HISS gives O_i in a-InGaZnO$_4$ (site giving a peroxo group in the 0 state, bound through one O to two Ga at 1.95 and 2.16 Å and through the other to Zn at 1.99 Å and Ga at 2.03 Å, E$_F$ at the CB edge, μ_O taken from ½O$_2$) (remark: a learned potential made the glass; not checked against measurements, and a related check on crystals missed; one site in one model; includes a lasting rearrangement of the glass) a charged-state formation energy (q = -2) of -1.29 eV.
r²SCAN+rVV10 gives Ru_n (n = 3) on an α-cristobalite SiO$_2$(101) slab carrying 4.9 surface Si-CH$_3$ units per nm² (not reacted with the substrate) (remark: this method missed its lab check; rests on an intact structure that is metastable against reacting with the surface; the flat form isn't level) an energy of the heaped or upright form less the flat-lying form of -1.39 eV.
ωB97X-D3(BJ) predicts that gaseous Ir(EtCp)(CO)⁺ (doublet, cation of: carbonyl(ethylcyclopentadienyl)iridium) has a zero-point vibrational energy of 4.086 eV.
HSE06//r²SCAN+rVV10 predicts that the reaction HCl(g) → HCl(surface, split or whole) on HCl-covered InP(110) (6.1 HCl/nm², initially bare) (1.47 nm² surface cell) (remark: r2SCAN+rVV10 missed its lab check on metals; a rebuilt layer, which a real surface needn't reach) has a mean energy change of the reaction on going from zero to this coverage of -1.07 eV and a mean energy of reaction for raising the coverage from 4.1 per nm² to this value of -0.28 eV.